We ran LAK on r2SCAN geometries on a Ga atom (bonded to 4 O at 1.83 to 1.88 Å) in amorphous InGaZnO₄ cooled from the melt at 270 K/ps (defect-free, quenched sample 7) (remark: such values missed their lab check; a learned potential made the glass) and found that its C_Q (e²qQ/h) of ⁷¹Ga is 14.4 MHz.